First-principles data

Calculations on tetragonal Ta2CuNiAl8 (P4/mmm, No. 123) with DFT-PBEsol yield a calculated band gap of 0.00 eV.
Calculations on W3MoO12 (I4mm) with DFT-r2SCAN yield a calculated band gap of 0.69 eV.
With HSE06@PBE, we obtain for CsGaS2-mC16 (C2/c, No. 15) (+1% uniaxial strain along [010], other dimensions held) a calculated band gap of 4.01 eV.
In the lab, ZrO2 (phase not stated) shows a band gap of 5.8 eV (indirect). With DFT (LDA), we obtain for rutile-type ZrO2 (P4_2/mnm, No. 136) a calculated band gap of 3.54 eV.
With PW91, we obtain for hexagonal Ti12In2TlSn (P-6m2, No. 187) (+2.25% uniaxial strain along [0001]) a calculated band gap of 0.00 eV.
When unstrained AlSb (F-43m) is measured, the band gap is 1.63 eV (300 K). With B3LYP, we obtain for AlSb (F-43m) (-1.5% uniaxial strain along [001]) a calculated band gap of 2.33 eV.
As measured, HfO2 (monoclinic, P21/c) has a band gap of 5.7 eV. With DFT-HSE06, we obtain for trigonal HfO2 (P-3m1, No. 164) a calculated band gap of 6.16 eV.
With mBJ, we obtain for tetragonal Tl2InGaSe4 (I-42m, No. 121) a calculated band gap of 1.06 eV.